First-principles data

[r²SCAN+U] triclinic Br8 Ca1 Li2 Np1 (space group P1̄): nearest neighbours (Li–Br) = 2.49 Å, nearest neighbours (Np–Br) = 2.73 Å, nearest neighbours (Ca–Br) = 2.84 Å
[DFT (r2SCAN)] orthorhombic Hf1 N4 Sc3 (space group Cmmm): elastic constant (C44) = 183 GPa, elastic constant (C55) = 178 GPa, elastic constant (C66) = 182 GPa